DFT results

OFR2 run on tetragonal ZrNbSn [I4/mmm] finished: density of states within about 0.4 eV of the Fermi level = 0.605 states/eV per atom
r2SCAN run on rhombohedral Ni3Au3Te8 [R-3m], Cu dopant on an Au site (6-fold site), 1 in 6 finished: density of states within about 0.4 eV of the Fermi level = 0.615 states/eV per atom
r2SCAN-L run on tetragonal HfZr2Zn3 [P4/mmm], neutral O at an interstitial site, 24-atom cell finished: density of states within about 0.4 eV of the Fermi level = 0.469 states/eV per atom
PBEsol run on orthorhombic Ti12Sn3Pb [Imm2] finished: density of states within about 0.4 eV of the Fermi level = 1.162 states/eV per atom, shear modulus (Hill average) = 42.33 GPa, Young's modulus (Hill average) = 114.1 GPa, highest zone-centre vibration of the computed cell = 278.8 cm⁻¹, energy of mixing from Ti3Sn and Ti3Pb in the Cmcm structure = 0.539 meV/atom, Poisson's ratio (Hill average) = 0.347
HSE06 run on hexagonal MgIrGe [P-62m], Al dopant on a Ge site (next to 3 Ir and 6 Mg), 1 in 9 finished: density of states within about 0.4 eV of the Fermi level = 0.241 states/eV per atom
r2SCAN run on cubic Cr3Ge [Pm-3n], Si dopant on a Ge site, 1 in 8 finished: density of states within about 0.4 eV of the Fermi level = 0.708 states/eV per atom
LAK run on tetragonal MgMo2Si2 [P4/mbm], neutral O at an interstitial site, 30-atom cell finished: density of states within about 0.4 eV of the Fermi level = 0.244 states/eV per atom
r2SCAN run on tetragonal Ta4MoCr [P4/mmm] finished: density of states within about 0.4 eV of the Fermi level = 0.994 states/eV per atom
r2SCAN run on tetragonal Ti2WSi2 [P4/mbm], neutral W monovacancy, 30-atom cell finished: density of states within about 0.4 eV of the Fermi level = 0.466 states/eV per atom
AM05 run on D022 TaAl3, Zn dopant on a Ta site, 1 in 9 finished: density of states within about 0.4 eV of the Fermi level = 0.245 states/eV per atom
HSE06 run on hexagonal CuAuO2 [P63/mmc], N dopant on an O site, 1 in 16 finished: density of states within about 0.4 eV of the Fermi level = 0.161 states/eV per atom, spin polarisation near the Fermi level = 1.84 %, net spin moment of the cell = 13.44 μB, largest spin moment on one atom = 1.030 μB
PBEsol run on tetragonal Ca2Cu4Si3P [P4mm] finished: density of states within about 0.4 eV of the Fermi level = 0.264 states/eV per atom